Cu7Ge [No. 225] by r²SCAN -> λe-ph 0.208, electron mean free path at 300 K 19.36 nm
Ba3Ca [No. 225], lattice parameters set to Ba3Sr values by r²SCAN (remark: doubtful) -> λe-ph 0.365, electron mean free path at 300 K 3.908 nm
Ag2In [No. 63] by r²SCAN -> λe-ph 0.332, electron mean free path at 300 K 16.76 nm
TiIrAuCu [No. 47], lattice parameters set to TiIrRhCu values by PBEsol -> λe-ph 0.282, electron mean free path at 300 K 6.342 nm
TaNbWRu3 [No. 6] by r²SCAN -> λe-ph 0.253, electron mean free path at 300 K 13.63 nm
ZrMo3B4 [Pmm2] by r²SCAN -> λe-ph 0.499, electron mean free path at 300 K 5.729 nm
TiZrGe2Si2 [No. 22] by r²SCAN -> λe-ph 0.389, electron mean free path at 300 K 9.165 nm
VWCN [No. 38], lattice parameters set to NbWCN values by r²SCAN (remark: doubtful) -> λe-ph 0.109, electron mean free path at 300 K 16.04 nm
TiW2 [Fd-3m] by r²SCAN -> λe-ph 0.212, electron mean free path at 300 K 16.97 nm
Au by r²SCAN -> λe-ph 0.210, electron mean free path at 300 K 30.76 nm [experiment: electron–phonon coupling constant 0.13 (femtosecond pump-probe reflectivity)]
PtNiSi2 [No. 31] by r²SCAN -> λe-ph 0.310, electron mean free path at 300 K 9.903 nm
NiIn2 [No. 225] by r²SCAN -> λe-ph 0.268, electron mean free path at 300 K 18.01 nm
WMo2Ru5 [No. 42] by r²SCAN -> λe-ph 0.617, electron mean free path at 300 K 4.489 nm
MoAgNi2 [No. 25], lattice parameters set to MoRuNi2 values by PBEsol -> λe-ph 0.907, electron mean free path at 300 K 2.160 nm
ZrAuZnSn [No. 47] by r²SCAN -> λe-ph 0.419, electron mean free path at 300 K 8.368 nm
W2Ru5Ir [No. 38] by r²SCAN -> λe-ph 0.477, electron mean free path at 300 K 6.188 nm
CaPd7 [No. 225] by r²SCAN -> λe-ph 0.281, electron mean free path at 300 K 7.578 nm
A15 Mo3Al by r²SCAN -> λe-ph 0.331, electron mean free path at 300 K 7.103 nm
Mo2VSi6 [No. 21], lattice parameters set to Ti2VSi6 values by PBEsol -> λe-ph 0.203, electron mean free path at 300 K 8.350 nm
TaNiB [No. 63] by PBEsol -> λe-ph 0.248, electron mean free path at 300 K 9.364 nm
VNbN2 [No. 25] by PBEsol (remark: doubtful) -> λe-ph 0.097, electron mean free path at 300 K 25.93 nm
RuIr2 [No. 63], lattice parameters set to RuCu2 values by r²SCAN -> λe-ph 0.430, electron mean free path at 300 K 8.317 nm
LaZnSi [No. 47] by r²SCAN -> λe-ph 0.819, electron mean free path at 300 K 2.771 nm
TiMo2Sn [No. 40] by r²SCAN (remark: doubtful) -> λe-ph 0.330, electron mean free path at 300 K 4.174 nm